Relaxed structures from a DFT study of interstitial Zn at the Al core of the 30° Shockley partial in AlAs (F-43m)

They can include metastable forms and reference structures, such as a clean host or a free molecule. Learned potentials proposed many of the starting structures, and made any amorphous part.

The defect in the dipole's cell (Al288As288Zn, charge +1, net moment 1 μB), relaxed in r2SCAN:
577
Lattice="21.4726 -19.6914 0.9582 20.3661 19.6914 -0.876 0 0 16.0645" pbc="T T T"
As 12.512 9.416 -0.376
Al 14.849 10.226 -0.254
Al 28.765 10.24 -0.315
As 17.215 6.143 -0.206
As 24.183 6.134 -0.178
Al 19.539 6.953 -0.174
Al 26.492 6.951 -0.232
As 19.512 9.411 -0.188
As 26.462 9.406 -0.236
Al 21.832 10.225 -0.183
As 14.877 12.692 -0.229
Al 17.211 13.506 -0.154
Al 24.147 13.5 -0.178
Al 24.25 3.679 -0.119
As 21.833 12.684 -0.147
As 17.277 15.969 -0.062
As 24.169 15.959 -0.101
Al 15.237 0.418 0.037
Al 22.064 0.402 0.027
Al 19.611 16.806 -0.042
As 12.992 -0.459 0.125
Al 26.898 -2.869 0.229
Al 13.014 -2.922 0.28
As 29.326 -6.969 0.384
As 31.671 -3.645 0.394
Al 10.742 -6.305 0.464
Al 31.658 -6.138 0.491
As 10.777 -3.894 0.47
As 8.399 -7.011 0.592
Al 6.101 -2.899 0.71
Al 34.031 -2.858 0.8
As 6.149 -0.426 0.849
Al 3.91 0.446 0.957
As 41.281 -0.421 1.065
Al 38.989 0.421 1.132
As 34.209 -0.386 1.203
As 4.235 2.888 1.206
Al 6.596 3.687 1.272
As 6.652 6.147 1.373
Al 34.545 3.765 1.477
As 34.585 6.209 1.51
As 32.241 3.02 1.631
Al 8.998 6.932 1.555
Al 11.348 10.252 1.615
As 11.439 2.82 1.664
As 13.706 6.139 1.709
Al 29.95 7.013 1.655
As 29.937 9.457 1.674
As 9.596 -0.612 1.756
Al 13.762 3.68 1.783
Al 27.715 3.688 1.829
As 20.705 6.135 1.841
As 27.66 6.146 1.767
Al 16.037 6.954 1.789
Al 23.021 6.95 1.831
As 16.021 9.415 1.766
As 22.99 9.407 1.821
Al 18.349 10.228 1.819
Al 25.304 10.221 1.78
As 25.297 12.677 1.813
As 30.092 -0.44 1.914
As 18.455 2.863 1.89
As 25.416 2.86 1.892
Al 20.772 3.679 1.902
As 18.364 12.689 1.856
Al 20.688 13.509 1.871
Al 23.06 16.805 1.935
As 23.25 -0.422 2.038
Al 25.551 0.405 2.008
As 20.74 15.97 1.958
As 16.304 -0.413 2.1
Al 11.786 0.406 2.053
Al 18.606 0.411 2.053
As 18.761 -16.81 2.208
Al 21.08 -15.981 2.169
As 21.143 -13.522 2.246
As 21.076 -3.69 2.18
Al 16.436 -2.87 2.209
Al 23.392 -2.876 2.185
Al 16.53 -12.681 2.306
Al 23.467 -12.705 2.255
As 16.53 -10.229 2.331
As 23.489 -10.245 2.283
Al 18.845 -9.417 2.285
Al 25.816 -9.433 2.327
As 18.821 -6.961 2.268
As 25.807 -6.972 2.298
Al 14.179 -6.162 2.35
Al 21.137 -6.147 2.25
As 14.138 -3.704 2.307
As 28.09 -3.694 2.275
Al 30.411 -2.85 2.328
Al 28.135 -6.156 2.37
Al 9.563 -3.013 2.396
Al 32.203 0.687 2.352
As 30.494 -10.281 2.469
Al 11.892 -9.446 2.464
As 11.879 -6.999 2.496
As 32.844 -6.961 2.526
Al 7.238 -6.203 2.612
Al 35.184 -6.162 2.726
As 7.253 -3.753 2.668
Al 7.5 0.417 2.736
As 35.236 -3.694 2.805
Al 37.591 -2.887 2.907
As 2.842 -0.422 2.974
Al 0.554 0.423 3.033
As 37.807 -0.427 3.105
Al 35.535 0.439 3.269
As 7.818 2.826 3.266
As 35.67 2.9 3.454
Al 33.43 7.006 3.54
Al 10.188 3.592 3.606
As 10.181 6.075 3.592
As 12.514 9.412 3.645
Al 31.139 3.833 3.673
As 31.102 6.262 3.659
Al 12.511 6.936 3.696
Al 28.776 10.25 3.697
As 14.942 2.858 3.831
As 28.888 2.859 3.82
As 17.21 6.134 3.811
As 24.189 6.138 3.836
Al 19.536 6.95 3.843
Al 26.498 6.962 3.779
As 19.514 9.41 3.828
As 26.469 9.418 3.778
Al 14.847 10.233 3.762
Al 21.835 10.228 3.833
As 14.868 12.701 3.788
Al 24.162 13.511 3.837
As 21.945 2.859 3.918
Al 17.274 3.676 3.881
Al 24.25 3.681 3.893
As 21.845 12.689 3.868
Al 17.202 13.511 3.864
As 24.217 15.976 3.913
As 26.689 -0.423 4.043
Al 22.089 0.405 4.035
Al 28.989 0.383 3.963
As 17.257 15.974 3.957
Al 19.59 16.804 3.976
As 19.793 -0.418 4.053
Al 15.083 0.41 4.076
As 22.223 -16.808 4.171
Al 17.616 -15.975 4.233
Al 24.554 -15.98 4.18
As 17.606 -3.694 4.213
As 24.571 -3.697 4.214
Al 19.911 -2.872 4.18
As 12.746 -0.426 4.19
As 17.671 -13.515 4.3
As 24.626 -13.521 4.266
Al 19.988 -12.697 4.262
Al 26.96 -12.708 4.33
As 20.001 -10.238 4.291
As 26.994 -10.242 4.347
Al 22.322 -9.424 4.287
As 15.353 -6.971 4.342
As 22.304 -6.965 4.267
Al 24.628 -6.155 4.292
Al 17.661 -6.149 4.278
Al 12.956 -2.881 4.3
Al 26.89 -2.872 4.25
As 13.068 -10.247 4.44
Al 15.375 -9.423 4.352
As 29.343 -6.95 4.4
As 31.706 -3.596 4.39
Al 29.329 -9.429 4.453
Al 10.687 -6.145 4.488
Al 31.672 -6.089 4.493
As 10.643 -3.655 4.5
As 8.393 -6.99 4.606
Al 6.173 -2.897 4.721
Al 34.084 -2.859 4.823
As 6.435 -0.431 4.816
Al 4.095 0.415 4.943
Al 32.279 0.672 4.935
As 41.211 -0.422 5.09
Al 38.919 0.419 5.161
As 4.266 2.872 5.214
As 34.415 -0.445 5.262
Al 6.614 3.678 5.271
As 6.662 6.142 5.378
Al 34.565 3.779 5.489
As 34.592 6.22 5.533
Al 9.003 6.934 5.564
Al 11.345 10.263 5.626
As 11.395 2.79 5.705
As 32.279 3.011 5.654
As 13.694 6.12 5.73
Al 29.944 7.024 5.682
As 29.934 9.465 5.693
Al 13.739 3.654 5.81
Al 27.708 3.691 5.811
As 27.656 6.15 5.779
Al 16.029 6.945 5.804
Al 23.023 6.948 5.844
As 16.017 9.409 5.779
As 22.99 9.405 5.836
Al 18.347 10.225 5.833
Al 25.303 10.217 5.796
As 25.292 12.671 5.834
As 18.462 2.863 5.904
As 25.41 2.861 5.904
Al 20.777 3.678 5.916
As 20.707 6.134 5.856
As 18.365 12.687 5.866
Al 20.689 13.51 5.882
Al 23.064 16.81 5.935
As 30.27 -0.369 5.962
Al 18.621 0.41 6.037
Al 25.525 0.405 6.032
As 20.744 15.971 5.962
As 16.325 -0.42 6.053
As 23.231 -0.424 6.065
As 18.747 -16.812 6.226
Al 21.068 -15.98 6.187
As 21.074 -3.691 6.203
Al 16.437 -2.875 6.209
Al 23.389 -2.876 6.203
As 21.139 -13.52 6.263
Al 16.535 -12.676 6.325
Al 23.463 -12.697 6.272
As 23.491 -10.237 6.298
Al 18.846 -9.415 6.305
Al 25.82 -9.424 6.344
As 18.82 -6.959 6.29
As 25.818 -6.961 6.313
Al 14.184 -6.167 6.349
Al 21.136 -6.147 6.27
As 14.139 -3.711 6.285
As 28.12 -3.67 6.285
Al 30.446 -2.803 6.324
Al 11.656 0.391 6.272
As 16.532 -10.224 6.354
Al 11.892 -9.449 6.447
As 11.881 -7.004 6.442
Al 28.148 -6.136 6.383
As 30.496 -10.279 6.483
As 32.836 -6.947 6.534
Al 7.233 -6.215 6.639
Al 9.535 -3.01 6.633
As 7.23 -3.769 6.722
Al 35.179 -6.161 6.752
As 35.228 -3.697 6.851
Al 37.581 -2.879 6.935
As 2.867 -0.413 6.918
Al 0.57 0.423 7
Al 7.367 0.442 6.958
As 37.77 -0.418 7.17
As 9.539 -0.604 7.256
Al 35.48 0.446 7.296
As 7.779 2.861 7.303
As 35.667 2.9 7.473
Al 10.165 3.611 7.636
As 10.172 6.089 7.61
Al 33.424 7.02 7.555
Al 31.112 3.778 7.659
As 31.109 6.224 7.665
Al 12.507 6.943 7.711
As 12.512 9.419 7.657
Al 28.766 10.241 7.716
As 14.965 2.86 7.844
As 28.851 2.891 7.826
As 17.216 6.143 7.825
Al 26.493 6.953 7.795
As 19.512 9.411 7.843
As 26.463 9.407 7.794
Al 14.849 10.228 7.777
Al 21.833 10.225 7.848
As 14.876 12.694 7.802
Al 29.014 0.444 7.906
As 21.944 2.857 7.937
Al 17.284 3.688 7.892
Al 24.252 3.678 7.909
As 24.184 6.134 7.854
Al 19.54 6.953 7.857
As 21.833 12.684 7.884
Al 17.21 13.509 7.877
Al 24.147 13.5 7.854
As 24.169 15.959 7.931
As 26.723 -0.413 8.032
As 17.275 15.971 7.966
Al 19.61 16.807 7.989
As 19.759 -0.414 8.078
Al 15.237 0.418 8.07
Al 22.067 0.402 8.059
As 22.228 -16.809 8.178
Al 24.561 -15.982 8.184
As 17.588 -3.687 8.231
As 24.582 -3.69 8.227
Al 19.899 -2.869 8.197
As 12.992 -0.459 8.158
Al 17.613 -15.978 8.254
As 17.672 -13.518 8.318
As 24.629 -13.523 8.273
Al 19.988 -12.698 8.281
Al 26.965 -12.718 8.34
As 20.005 -10.239 8.307
Al 22.325 -9.423 8.305
As 22.31 -6.963 8.283
Al 17.65 -6.144 8.296
Al 24.633 -6.15 8.306
Al 13.014 -2.922 8.312
Al 26.903 -2.863 8.254
As 26.995 -10.25 8.361
Al 15.364 -9.416 8.369
As 15.337 -6.961 8.361
As 29.339 -6.954 8.416
As 31.689 -3.601 8.407
As 13.047 -10.22 8.458
Al 29.328 -9.432 8.467
Al 10.742 -6.305 8.496
Al 31.668 -6.09 8.509
As 10.777 -3.894 8.502
As 8.399 -7.01 8.624
Al 6.101 -2.899 8.742
Al 34.045 -2.834 8.851
As 6.149 -0.426 8.881
Al 3.911 0.446 8.988
As 41.277 -0.421 9.096
As 34.218 -0.383 9.244
Al 38.98 0.415 9.16
As 4.236 2.889 9.239
Al 6.596 3.688 9.304
As 6.653 6.149 9.405
Al 34.549 3.765 9.502
As 34.586 6.21 9.542
Al 8.999 6.934 9.586
Al 11.345 10.261 9.643
As 11.439 2.82 9.696
As 32.237 3.041 9.659
As 13.706 6.139 9.74
Al 29.949 7.02 9.685
As 29.936 9.463 9.707
As 9.596 -0.612 9.787
Al 13.762 3.68 9.815
Al 27.712 3.699 9.847
As 27.659 6.155 9.798
Al 16.038 6.954 9.82
As 16.022 9.414 9.796
Al 25.305 10.221 9.812
As 25.297 12.677 9.845
As 30.082 -0.433 9.941
As 18.456 2.863 9.922
As 25.417 2.861 9.924
Al 20.773 3.679 9.933
As 20.705 6.135 9.873
Al 23.021 6.95 9.862
As 22.991 9.407 9.852
Al 18.35 10.228 9.85
As 18.364 12.689 9.886
Al 20.688 13.509 9.903
Al 25.558 0.407 10.034
As 20.74 15.97 9.989
Al 23.06 16.805 9.966
As 16.304 -0.413 10.133
As 23.256 -0.42 10.071
Al 11.786 0.406 10.085
Al 18.607 0.411 10.085
As 18.76 -16.814 10.239
Al 21.077 -15.982 10.201
As 21.078 -3.689 10.212
Al 16.437 -2.869 10.242
Al 23.394 -2.874 10.214
Al 32.214 0.677 10.241
As 21.143 -13.523 10.278
Al 16.53 -12.681 10.338
Al 23.467 -12.705 10.287
As 23.49 -10.244 10.315
Al 18.845 -9.416 10.317
As 18.822 -6.96 10.3
As 25.81 -6.97 10.329
Al 21.138 -6.146 10.282
As 14.138 -3.703 10.34
As 28.095 -3.691 10.304
Al 30.416 -2.841 10.342
As 16.531 -10.228 10.363
Al 25.818 -9.431 10.358
Al 14.18 -6.161 10.383
Al 28.138 -6.152 10.399
Al 9.563 -3.013 10.428
As 30.494 -10.278 10.501
Al 11.892 -9.443 10.497
As 11.879 -6.997 10.529
As 32.839 -6.948 10.548
Al 7.238 -6.203 10.644
As 7.252 -3.753 10.7
Al 35.183 -6.165 10.758
As 35.24 -3.698 10.842
Al 7.499 0.417 10.768
Al 37.596 -2.889 10.939
As 2.844 -0.422 11.005
As 37.811 -0.431 11.149
Al 0.555 0.423 11.061
Al 35.523 0.401 11.215
As 7.818 2.826 11.297
As 35.664 2.87 11.474
Al 10.187 3.592 11.638
As 10.18 6.075 11.623
Al 33.434 7.008 11.571
Al 31.141 3.851 11.698
As 31.102 6.276 11.691
Al 12.51 6.937 11.726
As 12.512 9.414 11.673
Al 28.776 10.251 11.731
As 17.21 6.134 11.843
Al 26.497 6.964 11.812
As 26.469 9.419 11.811
Al 14.847 10.228 11.793
As 14.869 12.695 11.818
Al 28.97 0.434 11.938
As 14.942 2.858 11.863
As 28.885 2.893 11.851
Al 17.274 3.677 11.913
Al 24.25 3.683 11.923
As 24.189 6.139 11.868
Al 19.536 6.95 11.875
As 19.514 9.41 11.86
Al 21.835 10.228 11.865
As 21.845 12.689 11.9
Al 17.203 13.506 11.896
Al 24.162 13.51 11.869
As 24.217 15.975 11.945
As 21.945 2.86 11.95
As 17.26 15.969 11.988
Al 19.593 16.803 12.008
As 19.794 -0.417 12.085
As 26.694 -0.421 12.083
Al 15.082 0.411 12.108
Al 22.09 0.406 12.066
As 22.223 -16.808 12.202
Al 24.554 -15.98 12.212
As 17.607 -3.693 12.245
As 24.573 -3.694 12.245
Al 19.912 -2.872 12.212
As 12.745 -0.426 12.222
Al 17.608 -15.985 12.26
As 17.668 -13.523 12.331
As 24.626 -13.521 12.298
Al 19.985 -12.701 12.294
As 20 -10.24 12.323
Al 22.321 -9.424 12.319
As 22.305 -6.965 12.299
Al 24.629 -6.154 12.323
Al 17.662 -6.149 12.31
Al 12.956 -2.88 12.333
Al 26.893 -2.873 12.276
Al 26.96 -12.708 12.362
As 26.994 -10.242 12.379
Al 15.376 -9.422 12.383
As 15.353 -6.97 12.374
As 29.343 -6.949 12.431
As 31.704 -3.594 12.42
As 13.07 -10.245 12.473
Al 29.33 -9.429 12.485
Al 10.687 -6.144 12.521
Al 31.674 -6.092 12.525
As 10.643 -3.654 12.533
As 8.392 -6.989 12.64
Al 6.173 -2.897 12.754
As 6.435 -0.431 12.848
Al 32.273 0.733 12.821
Al 34.081 -2.874 12.858
Al 4.095 0.415 12.975
As 41.218 -0.423 13.122
Al 38.931 0.422 13.188
As 4.266 2.871 13.245
As 34.406 -0.437 13.295
Al 6.614 3.677 13.303
As 6.661 6.14 13.409
Al 34.572 3.765 13.508
As 34.593 6.209 13.562
Al 9.003 6.932 13.595
As 11.395 2.79 13.737
As 32.275 3.017 13.683
Al 29.945 7.024 13.719
As 29.934 9.465 13.728
Al 11.345 10.258 13.657
Al 13.739 3.655 13.841
As 13.694 6.12 13.761
As 27.655 6.154 13.813
Al 16.029 6.944 13.837
As 16.017 9.407 13.811
Al 25.303 10.217 13.83
As 18.461 2.863 13.936
As 25.406 2.863 13.937
Al 20.777 3.679 13.949
Al 27.701 3.698 13.85
As 20.707 6.135 13.888
Al 23.022 6.949 13.877
As 22.99 9.405 13.869
Al 18.347 10.224 13.865
As 18.366 12.686 13.899
As 25.292 12.671 13.867
Al 20.689 13.509 13.915
As 30.259 -0.375 14.003
As 20.745 15.971 13.995
Al 23.065 16.81 13.968
As 16.324 -0.42 14.085
As 23.23 -0.424 14.097
Al 18.621 0.41 14.068
Al 25.521 0.409 14.067
Al 21.068 -15.98 14.218
As 21.074 -3.691 14.235
Al 16.437 -2.875 14.241
Al 23.389 -2.877 14.235
As 18.746 -16.81 14.256
As 21.138 -13.521 14.295
Al 23.462 -12.698 14.304
As 23.489 -10.238 14.33
Al 18.846 -9.416 14.337
As 18.82 -6.96 14.322
As 25.815 -6.962 14.345
Al 21.136 -6.148 14.302
As 14.139 -3.711 14.317
As 28.109 -3.674 14.319
Al 11.655 0.391 14.304
Al 16.535 -12.68 14.354
As 16.532 -10.227 14.385
Al 25.818 -9.426 14.376
Al 14.184 -6.167 14.382
Al 28.144 -6.144 14.414
Al 30.443 -2.848 14.366
As 30.495 -10.281 14.514
Al 11.892 -9.449 14.479
As 11.881 -7.004 14.475
As 32.835 -6.953 14.568
Al 7.233 -6.215 14.672
Al 9.535 -3.009 14.666
Al 35.181 -6.173 14.783
As 7.229 -3.769 14.754
As 35.234 -3.707 14.878
Al 37.589 -2.891 14.968
As 2.87 -0.414 14.95
Al 0.573 0.423 15.032
Al 7.366 0.442 14.991
As 37.798 -0.43 15.2
Zn 32.505 -0.736 15.309
As 9.539 -0.604 15.288
Al 35.532 0.453 15.325
As 7.779 2.861 15.335
As 35.668 2.904 15.508
As 10.172 6.088 15.642
Al 33.425 7.013 15.585
Al 10.165 3.61 15.668
Al 31.11 3.767 15.703
As 31.11 6.214 15.698
Al 12.507 6.94 15.743
As 14.965 2.86 15.876
As 28.847 2.888 15.861
Al 17.284 3.688 15.925
Al 28.992 0.445 15.974
As 21.942 2.857 15.97
As 19.757 -0.415 16.11
As 26.711 -0.419 16.066
As 22.228 -16.81 16.209
Al 24.561 -15.984 16.216
Al 19.898 -2.87 16.229
Al 17.617 -15.975 16.286
As 24.627 -13.525 16.305
Al 19.988 -12.698 16.313
As 20.004 -10.239 16.34
Al 22.324 -9.424 16.337
As 22.309 -6.965 16.315
Al 24.632 -6.152 16.339
Al 17.65 -6.145 16.328
As 17.588 -3.688 16.263
As 24.578 -3.693 16.26
As 17.672 -13.517 16.35
Al 26.963 -12.723 16.372
As 26.989 -10.256 16.393
Al 15.363 -9.419 16.4
As 15.337 -6.963 16.393
As 13.047 -10.226 16.489
Al 29.323 -9.444 16.5
